Task: estimate the PBEsol on r²SCAN+rVV10 geometries result for Yb_Ga substitutional defect at the 180° DW on (21-30) in wz-GaN (IDB* wall with one kink per 2.5 unit cells, moving by kink propagation, q = 0, wall area per defect 87 Å²) (remark: not checked against measurements).
Answer: trapping energy of the defect at the domain wall, positive if attractive 0.113 eV and magnitude of ΔE between the domains on either side of the wall 0.000 eV

Task: estimate the rev-vdW-DF2 result for the reaction SiHCl3* → SiHCl2* + Cl* on Si-terminated ZrSi2(021) (axes c < a < b) (remark: this method missed its lab check; the saddle is mainly another motion than the bond's breaking).
Answer: forward barrier Ea,fwd, referenced to the adsorbed reactant 0.30 eV and ETS − E(gas-phase reactant) -0.09 eV

Q: What does DFT (PBEsol) give for the band of the symmetric Si-Cl stretch of Cl bonded to Si (mixed with the skeletal bend at Si bonded to Cl, two O and Si; one mode per cell) at the reacting site after the step O-H* + O-Si(SiCl3)Cl2* → (O)2Si(SiCl3)Cl* + HCl (earlier: Si2Cl6 binds at O-H and loses Cl as HCl; SiCl3 = trichlorosilyl) on amorphous InGaZnO4 surface with 6.9 OH groups per nm² (1.2 nm² surface cell) (remark: not checked against measurements; one small patch, and a learned potential made the glass; another conformer than in r2SCAN+rVV10; a dipole slope is far from the other methods'; the product may have lower forms; less sure, as it couples to atoms that were held)?
A: The per-cell infrared absorption intensity for light polarized normal to the surface is 41 km/mol.

Q: What does transition-state theory on HSE06-D3(BJ)//r²SCAN+rVV10 give for the reaction SiH3* → SiH2* + H* (decomposition of an adsorbed fragment; the group's H moves to a surface C atom that is bonded to its site) at two bonded surface atoms (C-SiH3 and bare C) on otherwise H-covered diamond(110) (cell area 1.07 nm²) (remark: r2SCAN+rVV10 missed its lab check on barriers; the reference surface relaxed to a lower form)?
A: The log₁₀[k(700 °C)/s⁻¹] for the barrier-crossing step is 8.1, the log₁₀[k(900 °C)/s⁻¹] for the barrier-crossing step is 9.0 and the log₁₀[k(1100 °C)/s⁻¹] for the barrier-crossing step is 9.6.

Task: estimate the rev-vdW-DF2 result for CH adsorbed on Cl-precovered (3.9 nm⁻²) Si-terminated NbSi2(10-12) (supercell area of 1.53 nm²).
Answer: net atoms-in-molecules (AIM) charge of the adsorbate -1.71 e, change in surface work function after adsorption -0.08 eV and highest harmonic wavenumber of the adsorbate 3058 cm⁻¹

Q: What does DD-r²SCAN give for Al on Ga's site next to a vacancy of Ga in wurtzite GaN [P63mc] (net spin 3 μB at charge 0 and 2 μB at charge -1) (remark: the spin is unsure; the carrier changes its orbital on the way; such barriers missed their lab check, and real ones can be far lower)?
A: The ΔEb for e⁻ capture (Marcus), initial charge state 0 is 0.97 eV.

Task: estimate the DFT (PBEsol) result for antipolar orthorhombic (Pbca) ZrO2 with Mg on 3.12% of the cation sites and Nb on 6.25% of the cation sites (stress-free, one quasi-random Zr29Nb2MgO64 cell) (remark: not checked against measurements).
Answer: E − E_Pca2_1 -10.5 meV per formula unit

Task: estimate the r²SCAN on HSE06 geometries result for an As-vacancy complex (Vac_Ge–As_Ge) in germanium (at the measured lattice, charge 0, spin 1/2, about Cs symmetry, nucleus: Ge with 3 Ge at 2.47 to 2.55 Å, 3.52 Å from the atom with the most spin, mean of 2 alike) (remark: probably depends on the cell's size; sensitive to the k-mesh; the isotropic part lacks core polarization).
Answer: isotropic hyperfine coupling A_iso of the ⁷³Ge nucleus -32.7 MHz and uniaxial part (A∥ − A_iso)/2 of the Ge-73 hyperfine tensor -1.81 MHz

Q: What does RPBE//rev-vdW-DF2 give for bond cleavage in HCOOH* yielding HCOO* and H* on the (211) facet of Ir after preadsorption of 1.6 C5H4Et per nm² (supercell area of 1.82 nm²)?
A: The forward barrier Ea,fwd, referenced to the adsorbed reactant is 0.07 eV and the Ea,rev (from separately adsorbed products) is 1.25 eV.

Q: What does PW6B95-D3(BJ)//ωB97X-D3(BJ) give for the vapor-phase ligand metathesis of SiBr4 with Ga(CH3)3 giving SiBr3CH3 and Ga(CH3)2Br (remark: not checked against measurements)?
A: The enthalpy of activation at 298 K (singlet pathway, from separated reactants) is 94.2 kJ/mol.

Q: What does r2SCAN meta-GGA give for Pd at the coincidence interface between Ru(0001) and bcc Ta(110) (area per solute 0.76 nm², surface cell ratio 6:5, relative rotation 19.5°, residual Ta strain 0.2% / -1.8%) (remark: not checked against measurements; an idealized interface, with no sites tried inside the Ta; the conductor would break within itself first)?
A: The energy of segregation to the free tantalum fracture surface from substitutional solution in bulk ruthenium (negative when exothermic) is -1.72 eV.

Q: What does HSE06 hybrid DFT give for vacant O site in amorphous In–Sn oxide (In:Sn = 1:1) (3 sites averaged, 1 In and 2 Sn around the O site, EF at the conduction band minimum, chemical potential referenced to ½O2) (remark: a learned potential made the glass; not checked against measurements; some of its traps are shallow in r2SCAN, and may ionise in a larger cell)?
A: The E_f (q = 0) is 3.04 eV.